Computed values

Q: What does DFT-r2SCAN give for tetragonal AuIn2Pd2 (space group P4/mbm)?
A: The average volume of palladium atoms by Bader partitioning is 18.0 Å3, the average volume of gold atoms by Bader partitioning is 22.3 Å3 and the average volume of indium atoms by Bader partitioning is 16.4 Å3.

Q: What does DFT-r2SCAN give for AgZr2F11 (space group Ibam)?
A: The average volume of silver atoms by Bader partitioning is 15.1 Å3, the average volume of zirconium atoms by Bader partitioning is 10.1 Å3 and the average volume of fluorine atoms by Bader partitioning is 15.4 Å3.